DFT results

CaAuLi (Imm2) was studied in PET-OMAD-S (machine-learned potential) (remark: without LO-TO splitting), where its highest Γ-point phonon frequency equals 376 cm-1.
CaCdSn2O6 (Imm2) was studied in SevenNet-0+D3(BJ) (machine-learned potential) (remark: without LO-TO splitting), where its highest Γ-point phonon frequency equals 718 cm-1.
Within GGA-PBEsol, Mg3Zn3SnO8 (C2/m) (remark: without LO-TO splitting) is found to have a highest Γ-point phonon frequency of 594 cm-1.
Within GGA-PBEsol, Na2LiBi (P6_3/mmc) (remark: without LO-TO splitting) is found to have a highest Γ-point phonon frequency of 297 cm-1.
K2NaLiSSe (Pmm2) (-0.5% biaxial strain in the (100) plane) was studied in GGA-PBEsol (remark: without LO-TO splitting), where its highest Γ-point phonon frequency equals 301 cm-1.
Within GGA-PBEsol, Zr5Co (P4/mmm) (+3% shear strain between [100] and [001]) (remark: without LO-TO splitting) is found to have a highest Γ-point phonon frequency of 208 cm-1.
Within SevenNet-l3i5 (machine-learned potential), LaInSb2Te6 (Imm2) (remark: without LO-TO splitting) is found to have a highest Γ-point phonon frequency of 136 cm-1.
CsRbScInO4 (P2/m) was studied in SevenNet-0 (machine-learned potential) (remark: without LO-TO splitting), where its highest Γ-point phonon frequency equals 467 cm-1.
BiSbOS2 (Ima2) was studied in SevenNet-0 (machine-learned potential) (remark: without LO-TO splitting), where its highest Γ-point phonon frequency equals 453 cm-1.
Within GGA-PBEsol, Ag4Cd (Immm) (on the lattice of Ag4Zn) (remark: without LO-TO splitting) is found to have a highest Γ-point phonon frequency of 187 cm-1.
Within GGA-PBEsol, Mg4Pt2SnGe (P-6m2) (remark: without LO-TO splitting) is found to have a highest Γ-point phonon frequency of 318 cm-1.
Ti5Cu (Cmmm) was studied in HSE (remark: without LO-TO splitting), where its highest Γ-point phonon frequency equals 281 cm-1.